DFT results

Q: What does DFT (PBEsol) give for a 2-atom Re cluster on monolayer WS2 (lowest form found, unreacted with the surface) (remark: the same calculation in r2SCAN+rVV10 missed its lab check; the intact adatom is only metastable; rests on an intact structure that is metastable against reacting with the surface)?
A: The energy released per atom when isolated adatoms aggregate into the cluster (positive if exothermic) is 1.60 eV and the detachment energy of one atom to an isolated adatom is 3.20 eV.